Computed values

We ran r2SCAN on F interstitial in amorphous InGaZnO4 (cooling rate 3 K/ps) (charge -1, as a fluoride ion, with F bonded to Ga at 2.08 Å, Zn at 2.15 Å, Zn at 2.17 Å) (remark: a learned potential made the glass) and found that its highest harmonic wavenumber of the defect's atoms, with the host held is 361 cm-1 and its Bader charge of that F is -0.81 e.